PBEsol+DMFT run on ordered MnP0.5As0.5 in Pmn2_1, (010) surface, 10.6 Å film finished: largest lasting moment of a d shell in the paramagnet = 2.554 μB, largest instantaneous moment of a d shell = 2.960 μB
PET-OMat-S (machine-learned potential) run on Cu1 Sc1 Se2 Sn1 Te1 in Cmcm finished: lowest optical phonon at the zone centre (negative if imaginary) = -30.97 cm⁻¹
hybrid DFT (HSE06) run on Au1 La2 Rh2 in Cmmm, neutral Au-on-Rh antisite (Au_Rh), 25-atom cell, from the pure elements (remark: doubtful: it includes the strain energy of another functional's geometry) finished: formation energy = 0.24 eV
HISS run on NaMgCuF6 in P312, (11-20) surface, 7.7 Å film (remark: doubtful: the run may have ended in a false, metastable or unconverged electronic or spin state) finished: largest spin moment on one atom = 1.349 μB
r2SCAN+SOC run on Ir2S3 (iridium(III) sulfide) in Pbcn, (010) surface, 12.0 Å film (remark: doubtful: it includes the strain energy of another functional's geometry) finished: surface energy = 1.44 J/m2
MVS run on Mo2 Ta2 W3 in C2/m finished: density of states within about 0.4 eV of the Fermi level = 0.513 states/eV per atom
PET-OMat-S (machine-learned potential) run on D022 TaPd3 in I4/mmm, substitutional Nb impurity at the Ta site (Nb_Ta), 1 in 9 finished: substitution energy = 0.24 eV
HSEsol run on Ir3CoSi2 in Pmc21, (110) surface, 10.4 Å film (remark: doubtful: it includes the strain energy of another functional's geometry) finished: surface energy = 2.66 J/m2
DFT (r2SCAN) run on M-yttrium tantalate in C2/c, substitutional Mo impurity at the Ta site (Mo_Ta), 25% Mo finished: net spin moment of the cell = 1 μB, largest spin moment on one atom = 0.546 μB
DFT (r2SCAN) run on ordered Cs0.75Rb0.25F2 in Immm finished: bulk modulus = 22 GPa
DFT (PBEsol) run on CsCl-type LaTl, neutral B interstitial defect (B_i), 32-atom cell finished: density of states within about 0.4 eV of the Fermi level = 0.874 states/eV per atom
hybrid DFT (HSE06) run on Ga2Al2AsSb3 in Cm, (010) surface, 4.3 Å film finished: mean distance to the nearest neighbour = 2.511 Å, distance between the film's outermost nuclei = 2.850 Å, shortest distance between two atoms = 2.391 Å
DFT (r2SCAN) run on Ca4 Pt3 in R-3m, (0001) surface, 7.9 Å film finished: density of states within about 0.2 eV of the Fermi level = 0.276 states/eV per atom
SevenNet-l3i5 (machine-learned potential) run on Zr5TiTa2N2 in I4/mmm finished: shear modulus (Hill average) = 34.58 GPa, Young's modulus (Hill average) = 95.51 GPa, highest zone-centre vibration of the computed cell = 546.1 cm⁻¹, Poisson's ratio (Hill average) = 0.381, longitudinal speed of sound in a polycrystal = 4.692 km/s, transverse speed of sound in a polycrystal = 2.058 km/s
hybrid DFT (HSE06) run on YB6 (yttrium hexaboride) in Pm-3m, substitutional Au impurity at the Y site (Au_Y), 1 in 4 finished: density of states within about 0.4 eV of the Fermi level = 0.098 states/eV per atom
DFT (PBEsol) run on Ba1 Bi3 in Pm-3m, (111) surface, 5.8 Å film (remark: doubtful) finished: density of states within about 0.2 eV of the Fermi level = 0.498 states/eV per atom
SevenNet-0 (machine-learned potential) run on Al1 Co8 Ir2 Ti1 in P-4m2 finished: energy of mixing from TiIrCo4 and AlIrCo4 in the F-43m structure = -1.885 meV/atom
WC run on ordered Ga0.75Al0.25As in P3m1, substitutional Te impurity at the As site (Te_As) (site 6 of 8), 1 in 24 (remark: doubtful: it includes the strain energy of another functional's geometry) finished: substitution energy = 0.86 eV
r2SCAN+SOC run on Mo4 Nb3 W2 in P-3m1, substitutional Ag impurity at the Mo site (Ag_Mo) (next to 4 Nb and 4 W), 1 in 16 (remark: doubtful: it includes the strain energy of another functional's geometry) finished: substitution energy = 2.33 eV
SevenNet-0 (machine-learned potential) run on Ba2Al4Si3Ge in C222, Sn substituting for Si (5-fold site), 1 in 9 (remark: doubtful: it relaxed to a cell whose proportions differ from the given one's by over 8%) finished: substitution energy = -0.14 eV
mBEEF run on Ge1 N1 Ta3 in Cmcm, neutral Ta vacancy defect (v_Ta) (17-fold site), 30-atom cell, from the pure elements (remark: doubtful: it includes the strain energy of another functional's geometry) finished: formation energy = 1.71 eV
DFT (PBEsol) run on As1 Bi1 Na2 Rb4 in C2/m finished: transverse speed of sound in a polycrystal = 1.464 km/s, elastic Debye temperature = 143.1 K
DFT (PBEsol) run on Co6Pd in R-3m, Ir substituting for Co (site 1 of 3), 16.7% Ir finished: lattice constant a = 2.581 Å, lattice constant c = 43.03 Å, mean distance from the doped site to its 12 nearest neighbours = 2.585 Å, change in volume per atom = 6.036 %
rev-vdW-DF2 run on Al1 Pd6 Sn2 in P-62m finished: density of states within about 0.4 eV of the Fermi level = 0.338 states/eV per atom